Computed values

tetragonal AsNi₂ (space group P4/nmm) / r2SCAN meta-GGA / Bader volume averaged over Ni sites 10.8 Å³ / Bader volume averaged over As sites 15.6 Å³
tetragonal As₄Ir₃La₂Mg (space group P-4m2) / r2SCAN meta-GGA / La 5d PDOS at E_F (states/eV/La atom) 0.32 / La 4f PDOS at E_F (states/eV/La atom) 0.085 / Ir 5d PDOS at E_F (states/eV/Ir atom) 0.43 / As 4s PDOS at E_F (states/eV/As atom) 0.043 / As 4p PDOS at E_F (states/eV/As atom) 0.21
monoclinic K₂O₄PdRb₂ (space group C2/m) / r2SCAN meta-GGA / volume per atom 19.5 Å³ per atom
cubic Rh₄Sb₁₂Sr (space group Im-3) / r2SCAN meta-GGA / principal EFG component V_zz at the Sr site 0.00 ×10²¹ V/m² / principal EFG component V_zz at the Rh site -1.22 ×10²¹ V/m² / η of the EFG at Rh 0.00 / principal EFG component V_zz at the Sb site -13.3 ×10²¹ V/m² / η of the EFG at Sb 0.44 / Sb quadrupolar coupling magnitude 175 MHz